Simulation summary

Within DFT-r2SCAN, FeGaO4 in P21/c (remark: not the ground state) is found to have an average distance from the Fe site to its 6 nearest neighbors of 1.850 Å.
InFeO<sub>4</sub> in P2<sub>1</sub>/c was studied in DFT-r2SCAN, where its average distance from the Fe site to its 6 nearest neighbors equals 1.867 Å.
Within DFT-PBEsol, NbFeSr<sub>2</sub>O<sub>6</sub> in C2/m (remark: not the ground state) is found to have an average distance from the Fe site to its 6 nearest neighbors of 2.007 Å.
Within DFT-PBEsol, MoFeSe<sub>4</sub> in P2/c is found to have an average distance from the Fe site to its 6 nearest neighbors of 2.336 Å.
Within DFT-HSE06, Ta<sub>2</sub>FeGaO<sub>8</sub> in Cm is found to have an average distance from the Fe site to its 6 nearest neighbors of 2.028 Å.
FeCaCl<sub>5</sub> in C2/c was studied in DFT-r2SCAN (remark: not the ground state), where its average distance from the Fe site to its 6 nearest neighbors equals 2.386 Å.